DFT results

Compound & Case & Functional & Remark & Result \\
\hline
gaseous Y(MeCp)3⁻ & doublet, anion of: tris(methylcyclopentadienyl)yttrium & ωB97X-D3(BJ) & more diffuse functions might bind the anion more & smallest yttrium–carbon internuclear separation (central atom to ligand) 2.679 Å; largest Y–C separation between centre and ligand 2.750 Å; smallest MeCp-Y-MeCp angle 120 degrees; largest MeCp-Y-MeCp angle 121 degrees \\
gaseous YCp2(NCO) & - & PBE0-D3(BJ) & - & min. d(Y-C) (central atom–ligand) 2.615 Å; maximum centre–ligand Y–C bond distance 2.627 Å; R(Y-N), central atom-ligand 2.186 Å; q_IAO of the central Y 1.32 e; Bader charge of the central Y atom 2.03 e \\